{"formula": "amorphous (Al2O3)0.411(SiO2)0.45(B2O3)0.14", "xc": "r²SCAN+rVV10", "remark": "a learned potential made the glass", "mean Born charge (Al) [e]": 2.74, "mean Born charge (B) [e]": 2.23, "mean Born charge (O) [e]": -1.68, "mean Born charge (Si) [e]": 3.15}
{"formula": "amorphous Ge11Se81Te8", "xc": "r²SCAN+rVV10", "remark": "a learned potential made the glass", "mean Born charge (Ge) [e]": 2.39, "mean Born charge (Se) [e]": -0.39, "mean Born charge (Te) [e]": 0.70}
{"formula": "amorphous Hf0.48Zr0.31Al0.21O1.703N0.128", "xc": "r²SCAN+rVV10", "remark": "a learned potential made the glass", "mean Born charge (Al) [e]": 3.02, "mean Born charge (Hf) [e]": 4.88, "mean Born charge (N) [e]": -3.00, "mean Born charge (O) [e]": -2.44, "mean Born charge (Zr) [e]": 5.06}
{"formula": "amorphous (ZrO2)0.408(HfO2)0.366(TiO2)0.178(La2O3)0.047", "xc": "r²SCAN+rVV10", "remark": "a learned potential made the glass", "mean Born charge (Hf) [e]": 5.09, "mean Born charge (La) [e]": 4.38, "mean Born charge (O) [e]": -2.55, "mean Born charge (Ti) [e]": 4.68, "mean Born charge (Zr) [e]": 5.17}